1. YAgGa2Al (F222): PBEsol cell volume per atom 18.5 Å^3/atom
2. CsKIn2Pb2 (P4mm): MACE-MPA-0 (machine-learned potential) cell volume per atom 39.4 Å^3/atom
3. ZrPt2S3Se3 (P3m1): HSE06+D3(BJ) cell volume per atom 19.4 Å^3/atom
4. YZnSn2 (P4/nmm), biaxial ε_∥ = +1%, (001) plane: HSE06 cell volume per atom 23.5 Å^3/atom
5. W2Cr3Mo (Amm2): r2SCAN cell volume per atom 13.7 Å^3/atom
6. Mg2GeSiAs4 (I-4): r2SCAN cell volume per atom 24.0 Å^3/atom
7. Zn2AsBr (I-42d): PET-MAD-S 1.6 (machine-learned potential) cell volume per atom 25.0 Å^3/atom
8. MnNiPdSe6 (P312): SCAN+rVV10 (remark: not the ground state) cell volume per atom 19.8 Å^3/atom
9. PbGe2Si5 (Pmm2): GFN1-xTB (tight binding) cell volume per atom 24.7 Å^3/atom
10. Cd2B (P-3m1): HSE06 cell volume per atom 16.3 Å^3/atom
11. In2Ga2AsP3 (R3m), pressurized to 0.5 GPa: WC cell volume per atom 23.9 Å^3/atom
12. VTiCN (P2/m): HISS cell volume per atom 8.9 Å^3/atom
13. Ti2PdSb3 (P-4m2): PET-OMAD-S (machine-learned potential) cell volume per atom 19.7 Å^3/atom
14. CuAg (P6/mmm): HSE06 cell volume per atom 17.2 Å^3/atom
15. Ti3Mn2Fe (P4/mmm): r2SCAN (remark: doubtful) cell volume per atom 13.6 Å^3/atom
16. CaCu4In (F-43m), +0.75% strain applied along the [001] axis: HSE06 cell volume per atom 16.1 Å^3/atom